Simulation summary

## orthorhombic intermetallic Pt2NiAg2Cu7 [Pmm2]
SevenNet-l3i5 (machine-learned potential) results
lowest optical phonon at the zone centre (negative if imaginary): 65.73 cm⁻¹